{"compound": "insertion ZnCl2(g) + SiF2(g) → Zn(SiClF2)Cl(g)", "method": "ωB97X-D3(BJ)", "bond length r(Zn–Cl) (reactant 1, reacting bond) [Å]": 2.08, "BO_Mayer(Zn–Cl) of the reacting bond in reactant 1": 1.10, "Hirshfeld charge of Zn in the first reactant [e]": 0.56}
{"compound": "the reactant complex of the gas-phase ligand exchange MoCl5 + Zn(C2H5)2 → Mo(C2H5)Cl4 + Zn(C2H5)Cl", "system": "doublet", "method": "ωB97X-D3(BJ)", "Zn–Cl distance (bond formed in the reaction) [Å]": 3.03, "bond order (Mayer) of the Zn–Cl bond formed on going from reactants to products": 0.05}
{"compound": "vapor-phase ligand metathesis of Zn(CH3)2 with SiH2Cl2 giving Zn(CH3)Cl and SiH2ClCH3", "method": "ωB97X-D3(BJ)", "Zn-Cl distance (new bond, first product) [Å]": 2.11, "Mayer bond order (MBO) of the newly formed Zn–Cl bond in the first product": 1.02, "Hirshfeld atomic charge of zinc in product 1 [e]": 0.51, "Si-C distance (new bond, second product) [Å]": 1.86, "Mayer bond order of the new Si-C bond in the second product": 1.13, "Si Hirshfeld charge (product 2) [e]": 0.35}
{"compound": "ZnCl2···SiF2 reactant complex on the gas-phase insertion pathway to Zn(SiClF2)Cl", "system": "spin multiplicity 1", "method": "ωB97X-D3(BJ)", "Zn-Cl internuclear distance for the bond broken in going from reactants to products [Å]": 2.18, "bond order (Mayer) of the Zn–Cl bond broken on going from reactants to products": 0.79, "Zn–Si distance (bond formed in the reaction) [Å]": 3.10, "bond order (Mayer) of the Zn–Si bond formed on going from reactants to products": 0.06, "Si–Cl distance (bond formed in the reaction) [Å]": 2.57, "bond order (Mayer) of the Si–Cl bond formed on going from reactants to products": 0.42}